Task: estimate the r2SCAN+rVV10 result for Cl-covered Ag(100) at a coverage of 12.0 Cl atoms/nm², starting from the clean surface (1.33 nm² surface cell) (remark: a rebuilt layer, which a real surface needn't reach; from a provisional projection).
Answer: mean ICOHP of the intact back bonds to Ag before the modification (lifted surface Ag bonded to 3 Cl of the added atoms) -0.77 eV and mean ICOHP of the intact back bonds to Ag after the modification (lifted surface Ag bonded to 3 Cl of the added atoms) -0.41 eV

Task: estimate the PBE0-D3(BJ) on r2SCAN+rVV10 geometries result for the reaction Si-O + HF → Si-F + H-O of one molecule with one Si-O bond in Zn2SiO4 glass (at one typical 1.63 Å bond of the attacked SiO4 unit, leaving O shared by 1 Si and 2 Zn, its other bonds at 122° and 129° to this one) (remark: the same calculation in r2SCAN+rVV10 missed its lab check on reaction energies; a learned potential made the glass; other bonds change too; the search is unsure in glasses with a metal).
Answer: reaction energy (from the free gas and the empty glass, negative if favourable) -0.31 eV

Task: estimate the ωB97X-D3(BJ) result for gaseous GeH2I2 (name: diiodogermane).
Answer: Hirshfeld charge on the Ge atom 0.26 e, Hirshfeld charge on each H atom -0.04 e and Hirshfeld charge on each I atom -0.09 e

Task: estimate the HSE06 on r2SCAN geometries result for an O atom (bonded to 2 Ga and 1 Zn; 2.50 Å from the defect) at interstitial H (charge -1; as a hydroxyl; nearest metals Zn at 2.5 Å, In at 2.8 Å, Ga at 2.9 Å, In at 2.9 Å and Ga at 3.5 Å) in a-InGaZnO4 (low density, 4.75 g/cc) (remark: such values missed their lab check; a learned potential made the glass; it may ionize in a larger cell; metals trap two of the electrons, and in HSE06 such forms are almost never as stable as charge +1; includes a lasting rearrangement of the glass).
Answer: quadrupole coupling C_Q of ¹⁷O 3.53 MHz

Q: What does r2SCAN+rVV10 on rescaled rev-vdW-DF2 geometries give for Ti in place of one Al atom 4.9 Å below the Al/Sc-terminated Al3Sc(111) surface (remark: the same calculation in rev-vdW-DF2 missed its lab check on pure metals)?
A: The substitution energy (Ti taken from solid Ti, Al returned to solid Al) is 0.91 eV.

Task: estimate the DFT-HSE06 result for interstitial-type O defect near the boundary of non-crystalline HfO2 on non-crystalline InGaZnO4 (0.5 Å into the amorphous HfO2 from interface 1, bonded to 1 Hf + 1 O + 1 Zn at charge 0, bonded to 1 Hf + 1 In + 1 Zn at charge -2) (remark: one site in one model; includes a wider rearrangement of the stack; not converged with the cell's size; its depth differs with its charge; this method missed its lab check).
Answer: effective correlation energy U (charge -1) -1.28 eV

Task: estimate the HISS result for Al on In's site in bixbyite In2O3 [Ia-3] (on the In site with 6 O neighbours at a mean 2.18 Å, net spin 1 μB at charge +1 and 0 μB at charge 0, in a metastable form at charge +1) (remark: from an extrapolated curve; such values missed their lab check).
Answer: relaxation energy (charge +1, from the geometry of charge 0) 1.18 eV and Huang Rhys factor (charge +1, from the geometry of charge 0) 37

Q: What does transition-state theory on optB88-vdW//r2SCAN+rVV10 give for the reaction APTES → Si(OEt)2(C3H8N)* + OEt* (APTES = (3-aminopropyl)triethoxysilane) on clean (110) facet of W (A = 1.13 nm², P = 10 Pa) (remark: r2SCAN+rVV10 missed its lab check on sticking probabilities)?
A: The log10 of the net rate per site in s⁻¹, ignoring competing reactions (150 °C) is 4.2, the log10 of the net rate per site in s⁻¹, ignoring competing reactions (250 °C) is 4.2, the log10 of the net rate per site in s⁻¹, ignoring competing reactions (350 °C) is 4.2 and the log10 of the net rate per site in s⁻¹, ignoring competing reactions (450 °C) is 4.1.

Q: What does r2SCAN+rVV10 give for tetrakis(ethylmethylamido)hafnium adsorbed on 0.25 ML O(hcp)/Ru(0001) in the (2×2) phase (1.01 nm² supercell) (remark: not checked against measurements; crowded by its periodic images)?
A: The molecular adsorption energy (negative if bound) is -3.12 eV.

Task: estimate the DFT-r2SCAN result for interstitial fluorine in amorphous indium gallium zinc oxide (In:Ga:Zn = 1:3:6) (site occupied as fluoride at defect charge -1, F bound 1.99 Å from Ga and 2.18 Å from Zn, electron chemical potential at the CBM, ½F2 reference state) (remark: a learned potential made the glass; not checked against measurements; one site in one model).
Answer: formation energy (charge -1) -3.52 eV

Task: estimate the HSE06 on r2SCAN+rVV10 geometries result for antipolar orthorhombic (Pbca) HfO2 with Al on 6.25% of the cation sites and Nb on 6.25% of the cation sites (stress-free, one quasi-random Hf28Al2Nb2O64 cell) (remark: not checked against measurements).
Answer: highest filled level relative to the polar Pca21 phase's (aligned at the anions) -0.06 eV and lowest empty level relative to the polar Pca21 phase's (aligned at the anions) -0.15 eV

Task: estimate the CCSD(T)//ωB97X-D3(BJ) result for the gas-phase reaction e + MoO2FCl → MoOFCl + O⁺ + 2e (remark: not checked against measurements; a large triples correction).
Answer: thermochemical threshold energy at 0 K 19.78 eV

Task: estimate the HSE06 on r2SCAN geometries result for a Zn atom (bonded to 4 O at 1.93 to 2.01 Å) in a-InGaZnO (In:Ga:Zn = 3:1:1) (pristine, quenched model 2) (remark: such values missed their lab check; a learned potential made the glass).
Answer: quadrupole coupling C_Q of ⁶⁷Zn 22.2 MHz

Task: estimate the r2SCAN+rVV10 result for the reaction Al-O + CH3OH → Al-OCH3 + H-O of one molecule with one Al-O bond in Al2O3 glass (lowest identified by screening such bonds) (remark: barely checked against measurements; a learned potential made the glass; probably about 0.2 eV too low, to judge by coupled cluster on molecules; the search is unsure in glasses with a metal; the molecule may have easier ways to react; the attacked bond doesn't fully break; a higher saddle may lie on the way).
Answer: transition-state energy (relative to the free gas and the empty glass) 1.09 eV

Q: What does ωB97M-V//ωB97X-D3(BJ) give for gaseous MnBr(CO)5 (name: bromopentacarbonylmanganese)?
A: The change in the anion's energy on relaxing from the neutral's geometry is -0.88 eV.

Q: What does PBE0-D3(BJ)/SMD//B3LYP-D4 with 12 explicit outer waters give for the aqueous half-reaction [Fe(NH3)(H2O)5]³⁺ + e⁻ ⇌ [Fe(NH3)(H2O)5]²⁺ (remark: the method's mean absolute error on like measurements is 0.19 V)?
A: The standard reduction potential vs SHE is 0.92 V.

Q: What does optB88-vdW//r2SCAN+rVV10 give for the reaction [C6H17N2Si]* + Hf(NMe2)4 → NMe2* + [C6H17N2Si]Hf(NMe2)3* (Hf(NMe2)4 = tetrakis(dimethylamido)hafnium) at a full inhibitor layer of bis(dimethylamino)dimethylsilane (bound by SiMe2(NMe2)2 → SiC6H17N2* + ½ H2; 2.0 per nm²) on clean (110) facet of Mo (1.54 nm² supercell) (remark: not checked against measurements; from a constrained structure, not a true saddle)?
A: The transition-state energy (relative to the separated reactants) is 2.40 eV and the activation barrier (from the adsorbed state) is 3.26 eV.

Task: estimate the LAK + Boltzmann transport with a constant relaxation time result for CSnTi2 MAX phase (after r2SCAN structural relaxation) (remark: the same calculation in r2SCAN missed its lab check on Hall coefficients for a constant mean free path; so anisotropic that a polycrystal's value can lie far from the mean).
Answer: ordinary weak-field Hall coefficient at 295 K (negative if electron-like) (field along a) -3.79 ×10⁻¹⁰ m³/C, ordinary weak-field Hall coefficient at 295 K (negative if electron-like) (field along c) -1.15 ×10⁻¹⁰ m³/C and ordinary weak-field Hall coefficient at 295 K (negative if electron-like) (averaged over directions) -2.91 ×10⁻¹⁰ m³/C

Q: What does CCSD(T)//ωB97X-D3(BJ) give for the gas-phase dissociative ionization e⁻ + COS → CS⁺ + O + 2 e⁻ (remark: not checked against measurements)?
A: The thermochemical threshold energy at 0 K is 18.15 eV.

Q: What does TASK give for CrB-type SiZr (remark: not checked against measurements)?
A: The ballistic conductance per area (across the (001) plane) is 0.343 ×10¹⁵ S/m², the ballistic conductance per area (across the (100) plane) is 0.302 ×10¹⁵ S/m², the ballistic conductance per area (across the (010) plane) is 0.290 ×10¹⁵ S/m², the ballistic conductance per area (across the (110) plane) is 0.307 ×10¹⁵ S/m², the ballistic conductance per area (across the (101) plane) is 0.303 ×10¹⁵ S/m² and the ballistic conductance per area (across the (011) plane) is 0.345 ×10¹⁵ S/m².

Q: What does DFT (LDA) give for polar orthorhombic HfO2 with Si substituting for 6.25% of the cations (-2% biaxially strained (111) film, disorder represented by a single Hf30Si2O64 SQS, concerted polarization flip, polar and spacer layers exchanging roles) (remark: not checked against measurements)?
A: The energy of the reversed state relative to the start, with the dopants left in place is 0.0 meV per formula unit and the spontaneous polarization (half the charge switched along c) is 48.4 μC/cm².

Q: What does rev-vdW-DF2//r2SCAN+rVV10 give for the reaction O-InMe2* + NH2 → O-InMe(CH2)* + NH3 (hydrogen abstraction by a radical; following O-H* + InMe3 → O-InMe2* + CH4; the grafted In is bonded to one O and one OH of the surface) on α-cristobalite SiO2(101) with 4.9 single silanols per nm² (1.63 nm² cell) (remark: not checked against measurements)?
A: The reaction energy (from the separated reactants to the separated products) is -0.25 eV, the reaction energy (from the separated reactants to the adsorbed products, before desorption) is -0.45 eV and the desorption energy of the gaseous product is 0.20 eV.

Q: What does DFT-PBEsol give for the Σ83 (119)[1-10] symmetric tilt grain boundary in fluorite NiSi2 (remark: not checked against measurements)?
A: The grain boundary energy is 0.899 J/m².

Task: estimate the DFT-r2SCAN result for an O atom (bonded to 1 In, 1 Ga and 1 Zn; 3.92 Å from the defect) at an O vacancy (charge +2; the missing O was bonded to 2 Ga and 1 Zn; nearest metals Zn at 2.2 Å, Ga at 2.3 Å, Ga at 2.3 Å, Ga at 3.0 Å and Ga at 3.2 Å) in a-InGaZnO (In:Ga:Zn = 1:2:1) (remark: not checked against measurements; a learned potential made the glass; without the cell's charged background, about 0.2 eV higher per unit of positive charge; with the core hole its sign may differ).
Answer: initial-state O 1s binding-energy shift (relative to its element's mean in the defect-free film) -0.12 eV and initial-state O 1s binding-energy shift (relative to the same atom without the defect) 0.10 eV

Task: estimate the DFT (LDA) result for KNbO3 with the ilmenite structure (relaxed to zero stress) (remark: not checked against measurements; the ilmenite-type cell's phonons weren't tested).
Answer: energy relative to the perovskite phase 269.9 meV per formula unit

Q: What does HSE06 + Boltzmann transport with a constant mean free path give for AgBi6S9 [C2/m, no. 12] (r2SCAN-optimized geometry with lattice parameters b < a < c) (remark: the same calculation in r2SCAN missed its lab check; without dispersion, so weakly bound layers or chains may lie too far apart; a component's sign depends on the scattering that is assumed; so anisotropic that a polycrystal's value can lie far from the mean; numerically unsure, as it hardly conducts in one direction)?
A: The ordinary weak-field Hall coefficient at 295 K (negative if electron-like) (averaged over directions) is -70.0 ×10⁻¹⁰ m³/C.

Q: What does LAK on r2SCAN geometries give for an In atom (neighbours O at 2.09, 2.18, 2.27, 2.28 and 2.40 Å; H at 1.78 Å; nearest metal Zn at 2.92 Å; 1.78 Å from the defect) at interstitial H (charge -1; as H on metal; nearest metals In at 1.8 Å, Zn at 1.9 Å, In at 2.7 Å, Zn at 2.8 Å and Zn at 3.6 Å) in a-InGaZnO (In:Ga:Zn = 5:1:3) (remark: such values missed their lab check, which had only other elements; a learned potential made the glass; usually not the lowest form at this charge)?
A: The quadrupole coupling C_Q of ¹¹⁵In is -358 MHz and the field-gradient asymmetry η is 0.57.

Q: What does RPBE//rev-vdW-DF2 give for the Ni(CH2CHCH)* ⟶ Ni* + CH2CHCH* dissociation on the mixed Al/Ni-terminated (110) facet of NiAl (remark: this method puts whole depositions too far uphill)?
A: The reaction energy (each species adsorbed separately) is 0.56 eV.

Q: What does PBEsol (partly with r2SCAN force constants) + T-matrix and Boltzmann transport give for the Pt_{Al} defect in wurtzite AlN [P63mc, no. 186] (neutral charge state, spin moment 3 μ_B, defect density 1×10²⁰ cm⁻³) (remark: the same calculation in r2SCAN missed its lab check; leaves out scattering by the defect's spin or reorientation)?
A: The mean phonon-defect scattering rate from the mass change alone (2 THz) is 11 ns⁻¹, the mean phonon-defect scattering rate from the mass change alone (3 THz) is 270 ns⁻¹, the mean phonon-defect scattering rate from the mass change alone (4 THz) is 380 ns⁻¹, the mean phonon-defect scattering rate from the mass change alone (6 THz) is 70 ns⁻¹, the mean phonon-defect scattering rate from the mass change alone (8 THz) is 65 ns⁻¹ and the mean phonon-defect scattering rate from the mass change alone (12 THz) is 73 ns⁻¹.

Q: What does r2SCAN ΔSCF on r2SCAN+rVV10 geometries give for an O atom (bonded to Ru, and to Si of the surface; one of 2 alike) of intact adsorbed RuO4 on (111) face of silicon whose topmost atoms each carry a single hydrogen atom (coverage 0.87 × 10¹⁴ cm⁻²) (remark: not checked against measurements; at best metastable, as a reacted form is lower; a bond of the surface opens; less sure, as electrons probably drifted into a level that the hole pulls down)?
A: The core-level O 1s binding-energy shift (relative to O bonded to Ru in gaseous RuO4) is -3.63 eV and the final-state (screening) part of the O 1s shift (relative to O bonded to Ru in gaseous RuO4) is -1.71 eV.

Task: estimate the HSE06 on r2SCAN geometries result for ZnO (P63mc) with Al on 2.78% of the Zn sites (1.2×10²¹ cm⁻³) (periodic array of neutral dopants, at the undoped r2SCAN lattice, no spin-orbit coupling) (remark: not checked against measurements).
Answer: shift of the valence band edge on doping (aligned at the host's cores) -0.037 eV, spectral weight kept by the valence band edge 89 %, share of the valence band edge on Al 0.1 %, shift of the conduction band edge on doping (aligned at the host's cores) -0.165 eV, spectral weight kept by the conduction band edge 100 % and share of the conduction band edge on Al 1.0 %

Q: What does LAK on r2SCAN geometries give for a Ga atom (bonded to 4 O; 3.39 Å from the defect) at interstitial H (charge -1; as H on metal; nearest metals Zn at 1.7 Å, Zn at 1.7 Å, Zn at 2.4 Å, Zn at 3.1 Å and In at 3.1 Å) in a-InGaZnO (In:Ga:Zn = 1:3:2) (remark: such values missed their lab check; a learned potential made the glass; usually not the lowest form at this charge; the sign means little, as η is near 1)?
A: The quadrupole coupling C_Q of ⁷¹Ga is 11.0 MHz.